RPBE gives the (2 0 1) surface of Pd<sub>8</sub>Si<sub>2</sub>P in C2/m, No. 12 (remark: on (201), next to Pd) a barrier to splitting gaseous H2O in RPBE of 1.25 eV, a barrier to splitting adsorbed H2O in RPBE of 1.43 eV, a transition-state energy for splitting H2O in RPBE of 1.252 eV and an energy of H2O's fragments side by side in RPBE of 0.73 eV. r2SCAN+rVV10 predicts that Tl<sub>3</sub>InS<sub>2</sub> in P31m, No. 157 has a shear modulus of 11 GPa and a Young's modulus of 29 GPa.